DFT results

Calculations on Ir on the Ru site (IrRu) in FeSi-type ruthenium monosilicide (P2_13) (site fraction 1/16) with N12 (remark: doubtful: the moment doesn't fit the electron count, so bands are partly filled on this k-mesh) yield a calculated energy gap between occupied and unoccupied states of 0.000 eV.

With DSH, we obtain for Au substituting for Ga in spinel ZnGa2O4 (Fd-3m) (12.5% Au) a calculated energy gap between occupied and unoccupied states of 3.113 eV, a net μ_spin per cell of 2 μB and a maximum local spin moment of 0.879 μB.

With DFT-LDA, we obtain for a neutral missing K atom (VK) in Cs5KBi2 intermetallic (P-6m2) (periodic cell with 32 atoms) a calculated energy gap between occupied and unoccupied states of 0.000 eV.

Calculations on Pb on the Au site (PbAu) in ScAuSnS2Se (Cmcm) (site fraction 1/6) with DFT (PBEsol) yield a calculated energy gap between occupied and unoccupied states of 0.000 eV.

With rVV10, we obtain for Pb on the Se site (PbSe) (site 2 of 2) in gallium selenide (P-6m2) (site fraction 1/16) a calculated energy gap between occupied and unoccupied states of 0.000 eV.

With hybrid DFT (HSE06), we obtain for P on the O site (PO) (next to 4 Gd) in gadolinium titanate (Fd-3m) (site fraction 1/28) a calculated energy gap between occupied and unoccupied states of 1.571 eV, a net μ_spin per cell of 57 μB and a maximum local spin moment of 6.891 μB.

With DFT (r2SCAN), we obtain for Ta4Nb3N7 (tantalum niobium nitride) (P-6m2) a calculated energy gap between occupied and unoccupied states of 0.000 eV.

Calculations on Zn on the Ga site (ZnGa) (next to 4 As) in In2Ga2As3Sb (Pmm2) (site fraction 1/8) with DFT-LDA yield a calculated energy gap between occupied and unoccupied states of 0.000 eV.

Calculations on a neutral Al-on-Se antisite (AlSe) (site 3 of 8) in InGa2AlSe4 (indium gallium aluminum selenide) (P3m1) (periodic cell with 48 atoms) with r2SCAN+rVV10 (remark: doubtful: the moment doesn't fit the electron count, so bands are partly filled on this k-mesh) yield a calculated energy gap between occupied and unoccupied states of 0.000 eV.

With hybrid DFT (HSE06), we obtain for Se on the P site (SeP) in Ga3Al3N4P2 (P-4m2) (site fraction 1/8) a calculated energy gap between occupied and unoccupied states of 0.000 eV.

With optB88-vdW, we obtain for N on the S site (NS) in Cu2GeSSe2 (Cm) (site fraction 1/6) a calculated energy gap between occupied and unoccupied states of 0.000 eV.

Calculations on In on the Ge site (InGe) (site 3 of 7) in Sn7Ge7Si2 (P3m1) (site fraction 1/21) with DFT (r2SCAN) yield a calculated energy gap between occupied and unoccupied states of 0.000 eV.

With DSH, we obtain for a neutral missing F atom (VF) (site 1 of 3) in MgAuF5 (magnesium gold fluoride) (P-1) (periodic cell with 28 atoms) a calculated energy gap between occupied and unoccupied states of 5.020 eV, a net μ_spin per cell of 1 μB and a maximum local spin moment of 0.701 μB.

Calculations on Al on the Pb site (AlPb) in pyrite-type lead dioxide (site fraction 1/16) with hybrid DFT (HSE06) yield a calculated energy gap between occupied and unoccupied states of 0.150 eV, a net μ_spin per cell of 1 μB and a maximum local spin moment of 0.513 μB.

Calculations on Ge on the In site (GeIn) (next to 1 P and 3 Sb) in In2Al3P3Sb2 (R3m) (site fraction 1/8) with DFT-LDA yield a calculated energy gap between occupied and unoccupied states of 0.000 eV.

Calculations on Al on the Zn site (AlZn) in La2Zn2AsSbO2 (P4mm) (site fraction 1/8) with DFT (PBEsol) yield a calculated energy gap between occupied and unoccupied states of 0.000 eV.

With PBE0, we obtain for a neutral missing Al atom (VAl) in GaAlP2 (gallium aluminum phosphide) (P3m1) (periodic cell with 36 atoms) (remark: doubtful) a calculated energy gap between occupied and unoccupied states of 1.442 eV.

With hybrid DFT (HSE06), we obtain for a neutral missing Ta atom (Va_{Ta}) (site 2 of 2) in Ta3VN4 (tantalum vanadium nitride) (P-6m2) (periodic cell with 32 atoms) a calculated energy gap between occupied and unoccupied states of 0.000 eV and a maximum local spin moment of 0.199 μB.

With hybrid DFT (HSE06), we obtain for neutral O at an interstitial site (O_{i}) in TlGeVCl6 (P312) (periodic cell with 27 atoms) a calculated energy gap between occupied and unoccupied states of 0.847 eV, a net μ_spin per cell of 4 μB and a maximum local spin moment of 1.749 μB.

With hybrid DFT (HSE06), we obtain for S on the P site (SP) (site 1 of 5) in Ga6Al2P5Sb3 (R3m) (x_S = 20%) a calculated energy gap between occupied and unoccupied states of 0.000 eV.

With DFT (PBEsol), we obtain for Ge substituting for P (site 1 of 2) in In6P2As3Sb (C2) (1 in 6) a calculated energy gap between occupied and unoccupied states of 0.000 eV.

Calculations on In8P2SnAs5 (P2) (near pair) with DFT-LDA yield a calculated energy gap between occupied and unoccupied states of 0.000 eV.

With DFT (r2SCAN), we obtain for Zn substituting for Si in ZrPdSi (Pnma) (12.5% Zn) a calculated energy gap between occupied and unoccupied states of 0.000 eV.

With DFT (PBEsol), we obtain for a neutral missing Sn atom (VSn) (site 2 of 3) in SnGe (tin germanide) (P-6m2) (periodic cell with 36 atoms) a calculated energy gap between occupied and unoccupied states of 0.000 eV.

Calculations on a neutral missing Hg atom (VHg) (site 3 of 3) in Hg3Zn5S5Se3 (P3m1) (periodic cell with 48 atoms) with DFT (PBEsol) yield a calculated energy gap between occupied and unoccupied states of 0.000 eV.

Calculations on HfTi7Al2N6 (hafnium titanium aluminum nitride) (P3m1) with hybrid DFT (HSE06) yield a calculated energy gap between occupied and unoccupied states of 0.000 eV.

With hybrid DFT (HSE06), we obtain for Te substituting for Bi (site 2 of 2) in RbKSn2Bi2 (P3m1) (1 in 8) a calculated energy gap between occupied and unoccupied states of 0.000 eV.

With r2SCAN+SOC, we obtain for Si3Ge2Sn (Cm) a calculated energy gap between occupied and unoccupied states of 0.139 eV.

With hybrid DFT (HSE06), we obtain for Pb substituting for Ga in InGaAsSb (P-4m2) (25% Pb) a calculated energy gap between occupied and unoccupied states of 0.000 eV.

With DFT (PBEsol), we obtain for C on the Ge site (CGe) (site 2 of 2) in SnGe2Si5 (Pmm2) (site fraction 1/8) a calculated energy gap between occupied and unoccupied states of 0.000 eV.

Calculations on Y substituting for W in 2H-WTe2 (P63/mmc) (1 in 8) with HLE17 yield a calculated energy gap between occupied and unoccupied states of 0.000 eV.

With hybrid DFT (HSE06), we obtain for a neutral Na vacancy in NaTl3Br4 (Cmmm) (32-atom cell) a calculated energy gap between occupied and unoccupied states of 0.000 eV.